Simulation summary

Crystal; Symmetry; Theory; Remark; Energy of mixing ΔE_mix (reference states: Sr3SeTe2 and Sr3SeS2, both in space group P-3m1) [meV atom⁻¹]
Sr6Se2TeS3; Cm, no. 8; LDA; doubtful: it includes the strain energy of another functional's geometry; 21.41